Computed values

* ZrTe2 in P-3m1, ultrathin sheet, thickness of 2 layers: DFT (LDA) cleavage energy 0.31 J m-2
* rhombohedral Bi in R-3m, (0001) surface, 15.5 Å film: DFT-r2SCAN (remark: doubtful) E_vac − EF 4.12 eV [measured: Bi (R-3m): work function 4.32 eV (mean of literature values)]